DFT results

Q: What does r2SCAN meta-GGA give for the (013) surface of MgNbB4 (Immm)?
A: The surface energy σ is 2.89 J/m2.

Q: What does r2SCAN+rVV10 give for Cu2CdSiTeSe3 (Cm)?
A: The atomic volume is 23.4 Å³ per atom.

Q: What does r2SCAN meta-GGA give for Li7NbO6 (R3)?
A: The compression modulus is 102 GPa.

Q: What does r2SCAN meta-GGA give for MoGeSi (I4mm)?
A: The atomic volume is 14.2 Å³ per atom.